{"formula": "Sc4SbSeBr4", "sg": "P2/m", "xc": "r²SCAN, from the optical spectrum", "free-carrier plasma energy [eV]": 2.69}
{"formula": "trinickel phosphide", "sg": "P-3c1", "case": "gap: HSE06", "xc": "r²SCAN, with independent particles", "layer thickness d (OD = 3, λ = 193 nm) [nm]": 72, "optical constant n of the film at a wavelength of 193 nm": 2.02, "extinction coefficient κ of the film at a wavelength of 193 nm": 1.47}
{"formula": "antiperovskite Ti3InN", "xc": "r²SCAN+rVV10", "volume [Å3/atom]": 15}
{"formula": "lithium beryllium silicate", "sg": "C2221", "xc": "DFT (r2SCAN)", "magnetic moment [Bohr magnetons per atom]": 0.0}
{"formula": "lutetium hafnium nitride LuHfN2", "sg": "P4/mmm", "case": "treated as non-magnetic", "xc": "DFT (r2SCAN)", "E_form [eV per atom]": -2.0}
{"formula": "MoB", "sg": "I41/amd", "xc": "DFT (r2SCAN)", "spin polarization P of the electric current (P < 0 for minority spin) [%]": 0.00, "lowest intraband plasma frequency over all polarization directions [eV]": 4.78, "free-carrier plasma frequency along the direction where it is highest [eV]": 5.92, "ρλ product [10⁻¹⁶ Ω m²]": 10.5, "best-axis resistivity scaling figure of merit ρ0 × λ [10⁻¹⁶ Ω m²]": 9.2, "ρ × λ (worst-case axis) [10⁻¹⁶ Ω m²]": 14.4}
{"formula": "tungsten molybdenum aluminum boride WMoAlB2", "sg": "Cmcm", "xc": "DFT (r2SCAN)", "E_form [eV per atom]": -0.4}
{"formula": "carbon diselenide", "sg": "Cmce", "xc": "r²SCAN's bands fitted to HSE06's (with spin-orbit coupling)", "band gap Eg used in the calculation (HSE06 including spin–orbit interaction, overlap counted as negative) [eV]": 2.45}